Within PBEsol, cubic Al₃Pt₄Sn₅ [P4̄3m] is found to have a heat of formation of -0.63 eV per atom. rhombohedral Ni₂O₆PbSn [R3] was studied in optPBE-vdW, where its heat of formation equals -1.15 eV per atom. tetragonal IrPt₂W₃ [P4/mmm] was studied in rev-vdW-DF2, where its heat of formation equals -0.22 eV per atom. orthorhombic ordered Sr₀.₅Ca₀.₅RhSn [Imma] was studied in PBEsol, where its heat of formation equals -0.66 eV per atom. Within PET-OMat-S (machine-learned potential), AgGaTe2 [R3m] is found to have a heat of formation of -0.21 eV per atom. In experiments on AgGaTe2 (I-42d), the formation enthalpy is -140.2 kJ/mol. Within SevenNet-0 (machine-learned potential), cubic CaO [F4̄3m] is found to have a heat of formation of -2.82 eV per atom. As measured, CaO (Fm-3m) has a formation enthalpy of -635.09 kJ/mol. tetragonal Mg₃Pd₄Ti [P4/mmm] was studied in BLYP (remark: doubtful: it includes the strain energy of another functional's geometry), where its heat of formation equals -0.73 eV per atom. Within PET-OMat-S (machine-learned potential), monoclinic Al₂As₃B₄PSb₂ [Cm] is found to have a heat of formation of 0.08 eV per atom.